Simulation summary

crystal, symmetry, case, theory, computed band gap [eV], experiment
Sc8Te7Se5, P1, -, r2SCAN, 0.53, -
orthorhombic V7Ru5(010) slab, #65, d_slab = 6.3 Å, HSE06, 0.00, -
triclinic ScSeS(100) slab, #2, d_slab = 14.9 Å, HSE12, 1.91, -
Mg3V2O8, R-3m, -, SOGGA11, 3.52, "Mg3V2O8 (Cmce): optical gap = 3.85 eV (fundamental absorption boundary, optical absorption)"